Calculated properties

[PET-OMat-S (machine-learned potential)] tetragonal InCd2CuS4 in I-42m, No. 121: shear modulus (Hill average) = 21.27 GPa, Young's modulus (Hill average) = 56.88 GPa, elastic constant C11 = 73.90 GPa, elastic constant C12 = 49.05 GPa, elastic constant C13 = 50.50 GPa, elastic constant C33 = 76.33 GPa
[DFT-PBEsol] orthorhombic Ga3AlAu2Cu2Zr4 in Cmm2, No. 35: shear modulus (Hill average) = 56.76 GPa, Young's modulus (Hill average) = 147.9 GPa, highest zone-centre vibration of the computed cell = 312.0 cm⁻¹, energy of mixing from Zr4Au4AlGa3 and Zr4Cu4AlGa3 in the P-43m structure = 13.32 meV/atom, Poisson's ratio (Hill average) = 0.303, longitudinal speed of sound in a polycrystal = 4.933 km/s
[PET-OMAD-S (machine-learned potential)] orthorhombic Sn6Si3Ge in Imm2, No. 44: shear modulus (Hill average) = 21.24 GPa, Young's modulus (Hill average) = 56.07 GPa, highest zone-centre vibration of the computed cell = 389.2 cm⁻¹, energy of mixing from Sn3Si2 and Sn3Ge2 in the Imma structure = 1.678 meV/atom, Poisson's ratio (Hill average) = 0.320, Vickers hardness (empirical estimate) = 3.207 GPa
[DFT-r2SCAN] monoclinic AgSi2As3 in Cc, No. 9: shear modulus (Hill average) = 35.12 GPa, Young's modulus (Hill average) = 90.66 GPa, highest zone-centre vibration of the computed cell = 411.1 cm⁻¹, Poisson's ratio (Hill average) = 0.291, longitudinal speed of sound in a polycrystal = 4.961 km/s, transverse speed of sound in a polycrystal = 2.694 km/s
[PET-OMat-S (machine-learned potential)] orthorhombic InCdGaZr5 in Ima2, No. 46: shear modulus (Hill average) = 24.71 GPa, Young's modulus (Hill average) = 68.30 GPa, highest zone-centre vibration of the computed cell = 209.8 cm⁻¹, energy of mixing from Zr5GaCd2 and Zr5GaIn2 in the I4/mcm structure = -0.948 meV/atom, Poisson's ratio (Hill average) = 0.382, longitudinal speed of sound in a polycrystal = 4.246 km/s
[DFT-HSE06] YScAl2O6 in Pmn21: shear modulus (Hill average) = 126.3 GPa, Young's modulus (Hill average) = 317.7 GPa, energy of mixing from ScAlO3 and YAlO3 in the Pnma structure = 14.43 meV/atom, Poisson's ratio (Hill average) = 0.258, longitudinal speed of sound in a polycrystal = 8.938 km/s, transverse speed of sound in a polycrystal = 5.103 km/s
[DFT-PBEsol] Hg3STe2 in Imm2: shear modulus (Hill average) = 14.38 GPa, Young's modulus (Hill average) = 39.11 GPa, Poisson's ratio (Hill average) = 0.360, longitudinal speed of sound in a polycrystal = 2.885 km/s, transverse speed of sound in a polycrystal = 1.350 km/s, elastic Debye temperature = 143.8 K
[PET-OMat-S (machine-learned potential)] tetragonal NiCo2 in I41/amd, No. 141: shear modulus (Hill average) = 95.07 GPa, Young's modulus (Hill average) = 242.3 GPa, elastic constant C11 = 251.0 GPa, elastic constant C12 = 133.4 GPa, elastic constant C13 = 147.6 GPa, elastic constant C33 = 251.4 GPa
[SevenNet-0 (machine-learned potential)] rhombohedral Pt6Cd3MgSi2 in R3m, No. 160: shear modulus (Hill average) = 23.79 GPa, Young's modulus (Hill average) = 67.88 GPa, highest zone-centre vibration of the computed cell = 333.3 cm⁻¹, energy of mixing from Mg2Pt3Si and Cd2Pt3Si in the R-3m structure = -5.155 meV/atom, Poisson's ratio (Hill average) = 0.426, longitudinal speed of sound in a polycrystal = 3.769 km/s
[DFT-PBEsol] AuCoS2 in R-3m: shear modulus (Hill average) = 46.50 GPa, Young's modulus (Hill average) = 123.5 GPa, elastic constant C11 = 169.2 GPa, elastic constant C12 = 64.71 GPa, elastic constant C13 = 81.48 GPa
[DFT-PBEsol] tetragonal In5P2As3 in I-4m2, No. 119: shear modulus (Hill average) = 28.41 GPa, Young's modulus (Hill average) = 73.56 GPa, elastic constant C11 = 103.8 GPa, elastic constant C12 = 28.24 GPa, elastic constant C13 = 47.22 GPa, elastic constant C33 = 83.92 GPa
[Stillinger-Weber (force field)] tetragonal Hg4CdS2Se3 in I-4m2, No. 119: shear modulus (Hill average) = 23.22 GPa, Young's modulus (Hill average) = 61.26 GPa, elastic constant C11 = 90.16 GPa, elastic constant C12 = 34.37 GPa, elastic constant C13 = 44.60 GPa, elastic constant C33 = 80.83 GPa